DFT results

SiH₂Cl₂* → SiH₂Cl* + Cl* on Co(0001) by harmonic transition-state theory on optB88-vdW//rev-vdW-DF2 (remark: the same calculation in rev-vdW-DF2 missed its lab check on barriers; it probably has a faster way to split; only an estimate, as no saddle converged; a reactant or product has no intact minimum) → log10 of the backward rate constant in site⁻¹ s⁻¹ at 300 °C and unit coverages -3.5